Simulation summary

Task: estimate the r2SCAN meta-GGA result for Sc6Rh2Al (space group Immm, No. 71).
Answer: permittivity at 633 nm (ε1) -3.3 and permittivity at 633 nm (ε2) 20

Q: What does r2SCAN meta-GGA give for Ba2Cu2Zn3 (space group C2/m, No. 12)?
A: The permittivity at 633 nm (ε1) is -7.5 and the permittivity at 633 nm (ε2) is 14.

Task: estimate the r2SCAN meta-GGA result for BaAu2ZnSn (space group I-4m2, No. 119).
Answer: permittivity at 633 nm (ε1) -9.6 and permittivity at 633 nm (ε2) 18

Q: What does r2SCAN meta-GGA give for Sr2Ni2AsP (space group P-6m2, No. 187)?
A: The permittivity at 633 nm (ε1) is 0.54 and the permittivity at 633 nm (ε2) is 6.2.

Q: What does r2SCAN meta-GGA give for Ba2Pt2Ge (space group C2/c, No. 15)?
A: The permittivity at 633 nm (ε1) is 1.9 and the permittivity at 633 nm (ε2) is 15.

Q: What does r2SCAN meta-GGA give for ScZr2N2 (space group Immm, No. 71)?
A: The permittivity at 633 nm (ε1) is 1.8 and the permittivity at 633 nm (ε2) is 10.

Task: estimate the r2SCAN meta-GGA result for ReGe2 (space group C2/m, No. 12).
Answer: permittivity at 633 nm (ε1) 14 and permittivity at 633 nm (ε2) 13

Q: What does r2SCAN+rVV10 give for InTaSe4 (space group C2/m)?
A: The permittivity at 633 nm (ε1) is 6.9 and the permittivity at 633 nm (ε2) is 15.

Task: estimate the r2SCAN meta-GGA result for PdPt2Cu2 (space group Cmmm, No. 65).
Answer: permittivity at 633 nm (ε1) -15 and permittivity at 633 nm (ε2) 18

Q: What does r2SCAN meta-GGA give for BaCu2Sn (space group P63/mmc, No. 194)?
A: The permittivity at 633 nm (ε1) is -2.6 and the permittivity at 633 nm (ε2) is 12.

Task: estimate the r2SCAN meta-GGA result for NbVSn (space group I4mm, No. 107).
Answer: permittivity at 633 nm (ε1) 7.7 and permittivity at 633 nm (ε2) 27

Q: What does r2SCAN meta-GGA give for Sr2CaYS4 (space group P2/m, No. 10)?
A: The permittivity at 633 nm (ε1) is 1.8 and the permittivity at 633 nm (ε2) is 0.49.

Q: What does r2SCAN meta-GGA give for MgHf2Rh4Sn (space group R-3m, No. 166)?
A: The permittivity at 633 nm (ε1) is 2.5 and the permittivity at 633 nm (ε2) is 15.

Task: estimate the r2SCAN meta-GGA result for TaPdPt4 (space group C2/m, No. 12).
Answer: permittivity at 633 nm (ε1) 6.0 and permittivity at 633 nm (ε2) 32

Q: What does r2SCAN meta-GGA give for Sr2Cu4InSn3 (space group P-4m2, No. 115)?
A: The permittivity at 633 nm (ε1) is -7.4 and the permittivity at 633 nm (ε2) is 13.

Q: What does r2SCAN meta-GGA give for La8MgAl7O24 (space group Pm-3m, No. 221)?
A: The permittivity at 633 nm (ε1) is 3.9 and the permittivity at 633 nm (ε2) is 0.04.